With PBE+D3(BJ), we obtain for a neutral missing selenium atom (VSe) (site 1 of 3) in ordered NbS0.5Se1.5 [P3m1] (cell size N_atoms = 24) an average nearest-neighbor outward relaxation at the defect site of 0.180 angstrom and a greatest distance moved by any host atom of 0.368 angstrom.

Calculations on a neutral Al vacancy in In2AlN3 [P3m1] (24-atom cell) with r2SCAN meta-GGA yield an average nearest-neighbor outward relaxation at the defect site of 0.366 angstrom and a greatest distance moved by any host atom of 0.387 angstrom.

Calculations on a neutral lithium antisite on the phosphorus site (LiP) in Li1 Ni1 O7 P2 [C2] (cell size N_atoms = 33) with r2SCAN meta-GGA yield an average nearest-neighbor outward relaxation at the defect site of 0.350 angstrom and a greatest distance moved by any host atom of 0.833 angstrom.

Calculations on a neutral missing silicon atom (VSi) (4-fold site) in Ge2 N4 Si1 [R3m] (cell size N_atoms = 28) with GGA-PBE yield an average nearest-neighbor outward relaxation at the defect site of 0.206 angstrom and a greatest distance moved by any host atom of 0.210 angstrom.

Calculations on a neutral gallium antisite on the arsenic site (GaAs) in CuPt-ordered GaP0.5As0.5 (cell size N_atoms = 28) with GGA-PBE yield an average nearest-neighbor outward relaxation at the defect site of -0.012 angstrom and a greatest distance moved by any host atom of 0.081 angstrom.

Calculations on a neutral missing magnesium atom (VMg) in ordered Mg0.5Zn0.5Se [P3m1] (cell size N_atoms = 36) with GGA-PBEsol yield an average nearest-neighbor outward relaxation at the defect site of -0.214 angstrom and a greatest distance moved by any host atom of 0.253 angstrom.

With GGA-PBEsol, we obtain for a neutral zinc antisite on the copper site (ZnCu) (site 2 of 2) in Cu6 Ge1 Zn1 [P-6m2] (cell size N_atoms = 24) an average nearest-neighbor outward relaxation at the defect site of 0.016 angstrom and a greatest distance moved by any host atom of 0.078 angstrom.

With GGA-PBEsol, we obtain for a neutral aluminum antisite on the phosphorus site (AlP) in Al1 In1 P1 Sb1 [P3m1] (cell size N_atoms = 36) an average nearest-neighbor outward relaxation at the defect site of 0.089 angstrom and a greatest distance moved by any host atom of 0.213 angstrom.

With GGA-PBE, we obtain for a neutral Al vacancy in zinc-blende AlP [F-43m] (32-atom cell) an average nearest-neighbor outward relaxation at the defect site of -0.030 angstrom and a greatest distance moved by any host atom of 0.030 angstrom.

Calculations on a neutral O vacancy in Bi2O2Se [I4/mmm] (25-atom cell) with GGA-PBEsol yield an average nearest-neighbor outward relaxation at the defect site of -0.032 angstrom and a greatest distance moved by any host atom of 0.035 angstrom.

Calculations on a neutral missing tellurium atom (VTe) (site 3 of 4) in ordered W0.25Mo0.75Te2 [Pmm2] (cell size N_atoms = 24) with rVV10 yield an average nearest-neighbor outward relaxation at the defect site of -0.087 angstrom and a greatest distance moved by any host atom of 0.103 angstrom.

With GGA-PBEsol, we obtain for a neutral missing oxygen atom (VO) (site 2 of 2) in Al1 Ga1 In2 O6 [R3] (cell size N_atoms = 40) an average nearest-neighbor outward relaxation at the defect site of -0.032 angstrom and a greatest distance moved by any host atom of 0.394 angstrom.

With DFT-LDA, we obtain for a neutral missing carbon atom (VC) in NaH2AlCO5 [Imma] (cell size N_atoms = 40) an average nearest-neighbor outward relaxation at the defect site of -0.428 angstrom and a greatest distance moved by any host atom of 1.402 angstrom.

With r2SCAN meta-GGA, we obtain for a neutral aluminum antisite on the copper site (AlCu) in Al4 Cu1 Ti1 [Cmmm] (cell size N_atoms = 24) an average nearest-neighbor outward relaxation at the defect site of 0.040 angstrom and a greatest distance moved by any host atom of 0.077 angstrom.

With GGA-PBEsol, we obtain for a neutral germanium antisite on the tungsten site (GeW) in Ge1 Si1 W1 [I4mm] (cell size N_atoms = 27) an average nearest-neighbor outward relaxation at the defect site of 0.056 angstrom and a greatest distance moved by any host atom of 0.071 angstrom.

Calculations on a neutral K vacancy in KBe2BO3F2 [R32] (36-atom cell) with GGA-PBEsol yield an average nearest-neighbor outward relaxation at the defect site of 0.187 angstrom and a greatest distance moved by any host atom of 0.198 angstrom.

With r2SCAN meta-GGA, we obtain for a neutral missing germanium atom (VGe) (next to 4 Ge) in ordered Sn0.25Ge0.75 [P3m1] (cell size N_atoms = 36) an average nearest-neighbor outward relaxation at the defect site of -0.594 angstrom and a greatest distance moved by any host atom of 2.170 angstrom.

Calculations on a neutral Sn-on-Ti antisite in TiSn2Se6 [P-3m1] (36-atom cell) with PBE+D3(BJ) yield an average nearest-neighbor outward relaxation at the defect site of 0.129 angstrom and a greatest distance moved by any host atom of 0.133 angstrom.

Calculations on a neutral missing silicon atom (VSi) (next to 4 Si) in C1 Si3 [P-4m2] (cell size N_atoms = 32) with GGA-PBE yield an average nearest-neighbor outward relaxation at the defect site of -0.238 angstrom and a greatest distance moved by any host atom of 0.430 angstrom.

With GGA-PBEsol, we obtain for a neutral Ge-on-Si antisite (site 2 of 3) in Ge5Si3 [P3m1] (32-atom cell) an average nearest-neighbor outward relaxation at the defect site of 0.034 angstrom and a greatest distance moved by any host atom of 0.043 angstrom.

With r2SCAN meta-GGA, we obtain for a neutral missing carbon atom (VC) in C1 Si5 [P-6m2] (cell size N_atoms = 36) (remark: doubtful: a label or description may not fit the structure that was computed) an average nearest-neighbor outward relaxation at the defect site of -0.230 angstrom.

With DFT-LDA, we obtain for a neutral Fe vacancy in L12 Ni3Fe [Pm-3m] (32-atom cell) an average nearest-neighbor outward relaxation at the defect site of -0.020 angstrom and a greatest distance moved by any host atom of 0.020 angstrom.

With GGA-PBE, we obtain for a neutral O vacancy (site 5 of 5) in Ba2Pd7Hg3O14 [C2/m] (26-atom cell) an average nearest-neighbor outward relaxation at the defect site of -0.254 angstrom and a greatest distance moved by any host atom of 0.421 angstrom.

Calculations on a neutral indium antisite on the gallium site (InGa) (next to 1 Ga and 3 Se) in Ga2 In2 Se3 Te1 [P1] (biaxially strained by +1% in the (100) plane (ordered-cell indices), supercell of 32 atoms) with PBE+D3(BJ) yield an average nearest-neighbor outward relaxation at the defect site of 0.158 angstrom and a greatest distance moved by any host atom of 0.167 angstrom.